Computed values

At the r²SCAN+rVV10 level, a surface O atom (bonded to Si, and to Hf of the adsorbate; 0.4 Å below the adsorbate-free surface's top heavy atom) beside the adsorbed product of the step Hf-O-H* + GaMe3 → Hf-O-GaMe2* + CH4 (earlier: HfCl4 binds at O-H and loses Cl as HCl, then H2O replaces the grafted group's Cl with OH, releasing HCl (three times)) on SiO2(101) (α-cristobalite, single SiOH: 4.9 nm⁻²) (adsorbed at an areal density of 0.61/nm²) (remark: the product may have lower forms) shows an oxygen–silicon bond length of 1.61 Å and an O–Hf bond length to the adsorbate of 1.94 Å.